Simulation summary

compound, space group, system, functional, remark, ²⁷Al nuclear quadrupole coupling constant (NQCC) [MHz], atomic spin population (Voronoi partitioning) [electrons]
AlN, -, "interstitial H atom, charge 0, spin 1/2, about C3v symmetry, nucleus: Al with 4 N at 1.89 Å, 3.8 Å from the atom with the most spin, mean of 3 alike", PBEsol on HSE06 geometries, this charge is never the stable one, 1.53, 0.004
alpha-Al2O3, "R-3c, rhombohedral", "complex of a N-on-O substitution and a N-on-O substitution, charge +2, spin 1, about C1 symmetry, nucleus: Al with 5 O at 1.79 to 1.98 Å and 1 N at 2.25 Å, 2.25 Å from the atom with the most spin", r²SCAN on HSE06 geometries, -, 4.16, 0.026